DFT results

Ba1 Cd1 H1 In1 in P4/nmm, tetragonal was studied in rev-vdW-DF2, where its formation energy with respect to competing phases equals 59 meV atom⁻¹ and its density of states at the Fermi level equals 0.44 per eV per atom.
Ga2 I4 Sr1 in I4/mmm, tetragonal was studied in r2SCAN+rVV10, where its formation energy with respect to competing phases equals 97 meV atom⁻¹.